LiMoN2 in R3m, +2% biaxial strain in the (10-10) plane, other dimensions held; DFT (PBE); mean distance to the nearest neighbour 2.101 Å; shortest distance from N to its first shell of neighbours 2.073 Å; longest distance from N to its first shell of neighbours 2.445 Å